{"formula": "interstitial O in non-crystalline In2O3", "case": "at the position where it settles into a peroxide moiety at charge 0, one O threefold coordinated by In at 2.21, 2.45 and 2.57 Å, the other twofold at 2.18 and 2.23 Å", "xc": "HSE06", "remark": "a learned potential made the glass; not checked against measurements, and a related check on crystals missed; a single hole may be bound too weakly; one site in one model; a lower form of another sort isn't counted", "acceptor level (-/0) below Ec [eV]": -0.21, "double acceptor level (2-/-) below Ec [eV]": 1.04, "acceptor level (-/0) above Ev [eV]": 2.22, "double acceptor level (2-/-) above Ev [eV]": 0.97}